dissociation of adsorbed Mo(cyclo[CCHCHCHCHCH])(CO)3 into Mo(CO)3* and cyclo[CCHCHCHCHCH]* on Mo(110) was studied in optB88-vdW//rev-vdW-DF2 (remark: this method puts whole depositions too far uphill), where its ΔE of reaction with adsorbates at infinite separation equals -0.28 eV.
Within r²SCAN+rVV10, one Mg atom on a free-standing octahedral (1T) SnS2 monolayer missing one S atom from the upper face and a nearest S atom from the lower face (at the transition state for passing through) is found to have an out-of-plane distance from the center plane of the sheet of 2.05 Å, a Bader effective charge of Mg, positive for electron loss of 1.61 e, a m_Hirshfeld(Mg) of 0.00 μ_B, a total spin moment M_tot of 0 μ_B, a closest Mg–S distance of 2.45 Å and a closest Mg–Sn distance of 2.94 Å.
the gas-phase dissociative electron attachment e⁻ + Rh(allyl)(CO) → Rh(CO)⁻ + allyl was studied in PBE0-D3(BJ)//ωB97X-D3(BJ) (remark: not checked against measurements), where its thermodynamic threshold (T = 0 K) equals 1.64 eV.
the gas-phase reaction AsH2(NH2) → AsH + NH3 was studied in transition-state theory on CCSD(T)//PBE0-D3(BJ) (remark: not checked against measurements; the products need a change of spin), where its log10 of the first-order rate coefficient at the high-pressure limit, in s⁻¹, at 200 °C equals -8.6, its log10 of the first-order rate coefficient at the high-pressure limit, in s⁻¹, at 300 °C equals -4.8 and its log10 of the first-order rate coefficient at the high-pressure limit, in s⁻¹, at 400 °C equals -2.0.